Calculated properties

## O vacancy near the interface of SiO₂ on the polar faces of 4H-SiC, 5.2 Å into the amorphous SiO2 from interface 1, the Si face, (0001), of 4H-SiC against SiO2, total charge 0, reaction: Si-Si + HF → Si-F + H-Si
r2SCAN + transition-state theory with a kT/h prefactor results
remark: one path at one site in one model; not checked against measurements
log10 of the zero-point-corrected forward rate per second (at 125 °C): -3.8
log10 of the zero-point-corrected forward rate per second (at 400 °C): 3.3
log10 of the zero-point-corrected reverse rate per second (at 125 °C): -33.8
log10 of the zero-point-corrected reverse rate per second (at 400 °C): -14.5

## O-vacancy defect near the interface of an amorphous SiO₂ film on amorphous InGaZnO₄, 1.3 Å into the amorphous SiO2 from interface 2, total charge +1, reaction: among the atoms of Si-H-Si, a step that breaks In-O, Zn-O, Zn-O, O-Si and Si-H and forms In-O, Zn-O, Si-Si and O-H
HISS + transition-state theory with a kT/h prefactor results
remark: one path at one site in one model; a more direct path may be much lower; an end point may not be fully relaxed; more than one step, with one saddle converged; not checked against measurements
log10 of the zero-point-corrected forward rate per second (at 125 °C): -31.6
log10 of the zero-point-corrected forward rate per second (at 400 °C): -13.2

## an As dangling bond (backed by one As, one Ga and one In) near the interface of Al2O3 on As-terminated In0.5Ga0.5As(001), 1.4 Å into the In0.5Ga0.5As from interface 2, the lower As-terminated (001) face of In0.5Ga0.5As against Al2O3, total charge -1, reaction: As-H + H in a bond of the channel → bare As + H2
r2SCAN + transition-state theory with a kT/h prefactor results
remark: one path at one site in one model; the bonds that change differ from those named; not checked against measurements
log10 of the zero-point-corrected forward rate per second (at 125 °C): -0.9
log10 of the zero-point-corrected forward rate per second (at 400 °C): 5.0
log10 of the zero-point-corrected reverse rate per second (at 125 °C): -1.4
log10 of the zero-point-corrected reverse rate per second (at 400 °C): 4.7

## Si2=N• dangling bond near the Si₃N₄/Si(001) interface, 1.6 Å into the amorphous Si3N4 from interface 1, total charge 0, reaction: N-H → bare N + H on a nearby anion
r2SCAN + transition-state theory with a kT/h prefactor results
remark: one path at one site in one model; not checked against measurements
log10 of the zero-point-corrected forward rate per second (at 125 °C): -2.5
log10 of the zero-point-corrected forward rate per second (at 400 °C): 4.0

## O-vacancy defect near the interface of an amorphous HfO₂ film on amorphous In₂O₃, 6.5 Å into the amorphous In2O3 from interface 1, total charge +1, reaction: H in the O vacancy → the vacancy + H on a nearby anion
r2SCAN + transition-state theory with a kT/h prefactor results
remark: one path at one site in one model; not checked against measurements
log10 of the zero-point-corrected forward rate per second (at 125 °C): -8.0
log10 of the zero-point-corrected forward rate per second (at 400 °C): 0.8
log10 of the zero-point-corrected reverse rate per second (at 125 °C): -1.2
log10 of the zero-point-corrected reverse rate per second (at 400 °C): 4.8

## a Si dangling bond (backed by three N) near the interface of Si3N4 on the polar faces of GaN, 5.1 Å into the amorphous Si3N4 from interface 2, the N face, (000-1), of GaN against Si3N4, total charge 0, reaction: Si-H + H′2 → Si-H′ + HH′
r2SCAN + transition-state theory with a kT/h prefactor results
remark: one path at one site in one model; a route with other bond changes is lower; not checked against measurements
log10 of the zero-point-corrected forward rate per second (at 125 °C): -20.1
log10 of the zero-point-corrected forward rate per second (at 400 °C): -6.4
log10 of the zero-point-corrected reverse rate per second (at 125 °C): -20.1
log10 of the zero-point-corrected reverse rate per second (at 400 °C): -6.4

## silicon dangling bond back-bonded to three silicon atoms near the interface of Al₂O₃ with Si(001), 0.5 Å into the Si from interface 2, the lower (001) face of Si against Al2O3, total charge +1, reaction: Si-H + H in a bond of the channel → bare Si + H2
HSE06 + transition-state theory with a kT/h prefactor results
remark: one path at one site in one model; this method missed its lab check
log10 of the zero-point-corrected forward rate per second (at 125 °C): 3.2
log10 of the zero-point-corrected forward rate per second (at 400 °C): 7.4
log10 of the zero-point-corrected reverse rate per second (at 125 °C): 6.5
log10 of the zero-point-corrected reverse rate per second (at 400 °C): 9.4

## O-vacancy defect near the interface of an amorphous Al₂O₃ film on amorphous InGaZnO₄, 1.6 Å into the amorphous InGaZnO4 from interface 2, total charge 0, reaction: the O vacancy + H2 → 2 H on its cations
r2SCAN + transition-state theory with a kT/h prefactor results
remark: one path at one site in one model; not checked against measurements
log10 of the zero-point-corrected forward rate per second (at 125 °C): -0.6
log10 of the zero-point-corrected forward rate per second (at 400 °C): 5.1
log10 of the zero-point-corrected reverse rate per second (at 125 °C): 2.0
log10 of the zero-point-corrected reverse rate per second (at 400 °C): 6.7